DFT results

[optB88-vdW] rhombohedral MgZnSSe (R3m, no. 160), +3% biaxial strain parallel to (10-10): calculated energy gap = 1.30 eV
[r²SCAN] cubic ZrIrCoAl (F-43m, no. 216), +2.4% biaxial strain in (001), no Poisson relaxation: calculated energy gap = 0.00 eV
[PBE0+SOC] rhombohedral ZnPbF₆ (R-3, no. 148), under uniaxial strain of +3% in the [1-100] direction: calculated energy gap = 4.90 eV
[HSE06] tetragonal GeS₂ (germanium disulfide) (P4₁2₁2, no. 92): calculated energy gap = 2.92 eV; vs lab value: GeS2 (amorphous): optical gap = 3.2 eV (298 K, approximate)
[r²SCAN] rhombohedral MgZnSc₄O₈ (R3m, no. 160), constrained to the MgZnGa₄O₈ lattice: calculated energy gap = 4.36 eV
[HSE06] orthorhombic Ba₂AlAu (Amm2, no. 38): calculated energy gap = 0.00 eV
[BEEF-vdW] cubic Pt₂CuGa (Fm-3m, no. 225): calculated energy gap = 0.00 eV
[HSE06] rhombohedral Sr₃N₂ (strontium nitride) (R-3c, no. 167): calculated energy gap = 0.97 eV
[HSE06] hexagonal BaPd₃Au₂ (P6/mmm, no. 191): calculated energy gap = 0.00 eV
[WC] trigonal ordered Ba₀.₅Ca₀.₅Si₂ (P-3m1, no. 164): calculated energy gap = 0.00 eV
[HSE06] LiNbTe2 (P63/mmc): calculated energy gap = 0.86 eV
[optB88-vdW+SOC] CdMoN2 (P63/mmc): calculated energy gap = 0.00 eV